DFT results

bare β-Ga2O3 (010) surface, surface Ga atom (bonded to 3 O, and to Mo of the adsorbate; level with the adsorbate-free surface's top heavy atom) beside intact adsorbed Mo(CO)6, adsorption density 0.73 nm⁻² by HSE06 ΔSCF on r²SCAN+rVV10 geometries (remark: its lab check passed, but had no case like this; the surface is metastable, as it has a lower form) → Ga 2p3/2 core-level shift with respect to the substrate line 0.78 eV